First-principles data

According to r2SCAN+rVV10, Li2AgIBr2 (Cmc21) has a calculated energy band gap of 3.45 eV.
At the hybrid DFT (HSE06) level, trigonal PtCuSbO6 (P-31c) shows a calculated energy band gap of 0.26 eV.
According to hybrid DFT (HSE06), triclinic C16H14N2O5 (P-1) has a calculated energy band gap of 1.67 eV.
According to hybrid DFT (HSE06), Tl2UZrO6 (Fm-3m) has a calculated energy band gap of 2.07 eV.
At the hybrid DFT (HSE06) level, tetragonal BeCl2 (I4_1/acd) shows a calculated energy band gap of 7.82 eV.
At the hybrid DFT (HSE06) level, Y4NpS5 (I4/mmm) shows a calculated energy band gap of 0.00 eV.
At the DFT (r2SCAN) level, cubic AuAgMg2 (Fm-3m) shows a calculated energy band gap of 0.00 eV.
At the r2SCAN+rVV10 level, tetragonal Sr8As5Te (I-4) shows a calculated energy band gap of 0.00 eV.